Calculated properties

Au3 Ca2 Ga4 Mg1 in P-4m2 | r2SCAN | mean Bader basin volume (Ca): 14.4 Å³ | mean Bader basin volume (Mg): 6.8 Å³ | mean Bader basin volume (Au): 29.1 Å³ | mean Bader basin volume (Ga): 20.2 Å³
Co3 N1 W3 in Fd-3m | r2SCAN | net moment: 0.8 μB/atom
Ir1 K2 O4 in C2/m, Ir-193 Moessbauer spectrometry | r2SCAN | isomer shift against Ir metal (Ir): 1.02 mm/s
La2AgP2O in C2/m | r2SCAN | bulk over shear modulus: 2.32 | longitudinal sound speed: 4.67 km/s | transverse sound speed: 2.44 km/s | mean sound speed: 2.73 km/s | Debye temperature: 294 K | minimum lattice thermal conductivity: 0.69 W/(m K)
Cd1 Mg1 O2 in I-42d | r2SCAN | mean electron mass: 0.29 m_e
La2Pd2Sn in Immm | r2SCAN | resistivity times mean free path along worst axis: 47.2 ×10⁻¹⁶ Ω m²
Li4P2O7 in C2/c | r2SCAN | electron mass (at 2° from [101]): 0.58 m_e | electron mass (across that direction): 0.65 m_e
Ca1 Cl6 K1 V1 in P-31c | r2SCAN+U+rVV10 | other spins edge below the valence band top: 1.02 eV | other spins edge above the conduction band bottom: 1.22 eV